Calculated properties

Within transition-state theory on HSE06-D3(BJ)//r2SCAN+rVV10 with a ωB97M-V cluster correction, the etch step (*Si)(*SiH)SiF2 + HF(g) + HF(g) → (*SiH)SiF3 + *SiH + HF(g) (HF breaking the Si-Si back bond, with a second HF as the proton's relay; once the site has reacted with 1 HF) on (110) surface of silicon with every outermost atom terminated by a single hydrogen atom (lateral cell size: 1.25 nm²) (remark: r2SCAN+rVV10 missed its lab check on barriers; a higher saddle may lie on the way) is found to have a log₁₀[k(25 °C)/s⁻¹] for reaction from the adsorbed complex of -12.1, a log₁₀[k(250 °C)/s⁻¹] for reaction from the adsorbed complex of -1.6 and a log₁₀[k(600 °C)/s⁻¹] for reaction from the adsorbed complex of 4.0.
The etch step (*O)2SiF2 + HF(g) + HF(g) → (*O)SiF3 + *OH + HF(g) (HF breaking the Si-O back bond, with a second HF as the proton's relay; once the site has reacted with 1 HF) on amorphous SiO₂ surface with 1.4 free OH/nm² (cleavage of the 1.60 Å bond of the Si initially coordinated by F at 1.58 and 1.58 Å and O at 1.59 and 1.60 Å, cell area 1.45 nm²) was studied in transition-state theory on HSE06-D3(BJ)//r2SCAN+rVV10 (remark: r2SCAN+rVV10 missed its lab check on barriers; a lower adsorbed state, with the proton already passed, may exist; one patch of a glass that a learned potential made; one site of one small amorphous model; the surface is metastable, as it has a lower form), where its log₁₀[k(25 °C)/s⁻¹] for reaction from the adsorbed complex equals 1.4, its log₁₀[k(250 °C)/s⁻¹] for reaction from the adsorbed complex equals 5.7 and its log₁₀[k(600 °C)/s⁻¹] for reaction from the adsorbed complex equals 8.0.